Computed values

Calculations on the (001) face of periclase (magnesia) (6.3 Å thin film) with GLLB-SC yield a theoretical lowest direct band-gap energy E_dir of 7.770 eV. Experiment gives bulk MgO (Fm-3m) a band gap of 7.83 eV.

Calculations on AlGa2P2As (11-20) [P3m1] (7.9 Å thin film) with PBE+D3(BJ) (remark: doubtful: it includes the strain energy of another functional's geometry) yield an E_surf of 0.98 J/m2.

With MACE-MPA-0 (machine-learned potential), we obtain for TiZrBa2O6 [Fm-3m] an E_f of -3.30 eV/atom.

With DFT-r2SCAN, we obtain for the point defect Zr_Hf in NbTi2HfN4 [C2/m] (16.7% Zr-doped) a unit-cell edge length a of 10.21 Å, a b-axis lattice constant of 3.068 Å, a c of 5.389 Å, a mean dopant-site bond length (CN = 6) of 2.234 Å and an atomic volume change ΔΩ/Ω_0 of 0.140 %.